{"compound": "BaScCu₂Ge₂", "space_group": "P3̄m1, trigonal", "system": "with the lattice vectors of BaYCu₂Ge₂", "method": "DFT-r2SCAN", "density of states within about 0.2 eV of the Fermi level [states/eV per atom]": 0.402, "Drude plasma energy (mean over directions) [eV]": 3.114, "Drude plasma energy (in the basal plane) [eV]": 3.389, "Drude plasma energy (along c) [eV]": 2.473, "resistivity times mean free path, ρλ (mean over directions) [10⁻¹⁶ Ω m²]": 24.77, "resistivity times mean free path, ρλ (in the basal plane) [10⁻¹⁶ Ω m²]": 22.16}
{"compound": "Li7O2Cl3", "space_group": "I4/mmm", "system": "at 1.5 GPa", "method": "DD-RSH-CAM", "calculated smallest direct gap [eV]": 9.017}
{"compound": "CdI2-type VI₂", "system": "+3% [11̄00] uniaxial strain, lateral dimensions fixed", "method": "rVV10", "lowest optical phonon at the zone centre (negative if imaginary) [cm⁻¹]": 84.50}
{"compound": "HgBeZnTe₃", "space_group": "P3m1, trigonal", "method": "DFT-PBEsol", "bulk modulus [GPa]": 49}